zirconium disilicide (Cmcm, No. 63), cleavage on the (001) plane, C49, cell axes chosen so that c < a < b by r²SCAN (remark: this method missed its lab check; leaves out plastic flow and lattice trapping) -> minimum Griffith mode-I fracture toughness over crack-front directions 0.90 MPa m^0.5, highest mode-I Griffith critical stress intensity KG among all crack-front directions 0.93 MPa m^0.5